When Y4GeN3 in P6_3/mmc, No. 194 is calculated with r2SCAN meta-GGA, the lattice mismatch strain on ZnO(0001) (best symmetry-preserving match) is 7.1 %, the minimum matching area on ZnO(0001) within 2% lattice mismatch is 172 Å², the epitaxial strain on ZnO(0001) (best simple symmetry-preserving lattice match) is 7.3 % and the ε_misfit on ZnO(0001) (best simple lattice match) is 7.3 %.